Al3 Au4 Ga1 Mg4 [P4̄3m, No. 215]
functional: rev-vdW-DF2
electronic density of states near the Fermi level (within about 0.4 eV): 0.384 states/eV per atom

Ca3 Mg1 N4 Rh4 [I4̄2m, No. 121]
functional: MS-B86bl
electronic density of states near the Fermi level (within about 0.4 eV): 0.426 states/eV per atom
CaRhN–MgRhN mixing energy (P42/mmc endmembers as reference): 7.777 meV/atom

YMnIrGe2 [F222]
functional: r2SCAN+rVV10
electronic density of states near the Fermi level (within about 0.4 eV): 0.412 states/eV per atom
spin polarization near EF: 47.13 %
largest on-site spin moment: 3.554 μB

Mg2 Ni1 Sc2 [Fmmm, No. 69]
functional: DFT-LDA
electronic density of states near the Fermi level (within about 0.4 eV): 0.740 states/eV per atom

ordered Hf₀.₅Ti₁.₅N [Imma, No. 74]
functional: DFT-LDA
electronic density of states near the Fermi level (within about 0.4 eV): 0.520 states/eV per atom

Au2 Cu1 Pd6 Zn3 [Cmmm, No. 65], at 5 GPa
functional: LDA (VWN)
electronic density of states near the Fermi level (within about 0.4 eV): 0.290 states/eV per atom

C3 Ge1 Mo1 Ti1 [P3m1, No. 156], +1.6% biaxial strain in the (0001) plane, other dimensions held
functional: DFT (PBEsol)
electronic density of states near the Fermi level (within about 0.4 eV): 0.206 states/eV per atom
ΔE vs. the undeformed cell: 9.354 meV/atom
average in-plane stress (tensile positive): 7.185 GPa

Se6 Si3 Sn2 [C2, No. 5]
functional: DFT (PBEsol)
electronic density of states near the Fermi level (within about 0.4 eV): 0.310 states/eV per atom

Nb11Os [Immm], at 6 GPa
functional: DFT-LDA
electronic density of states near the Fermi level (within about 0.4 eV): 1.072 states/eV per atom

Al1 Fe2 [P3̄m1, No. 164]
functional: HSEsol
electronic density of states near the Fermi level (within about 0.4 eV): 0.265 states/eV per atom
spin polarization near EF: -4.51 %
largest on-site spin moment: 2.823 μB

La1 Ni4 Si1 [Cmmm, No. 65]
functional: DFT-LDA
electronic density of states near the Fermi level (within about 0.4 eV): 0.613 states/eV per atom

N3 Nb1 Ta1 V1 [P3, No. 143]
functional: r2SCAN meta-GGA
electronic density of states near the Fermi level (within about 0.4 eV): 0.262 states/eV per atom